Calculations on tetragonal Fe-Pt-Ni compound Fe2PtNi9 (P4/mmm, no. 123) with DFT (PBEsol) yield a net spin moment of 0.93 Bohr magnetons per atom.